formula	symmetry	functional	mean distance from the Al site to its 10 nearest neighbours [Å]
MgAgInAl	Cm	DFT-PBEsol	2.903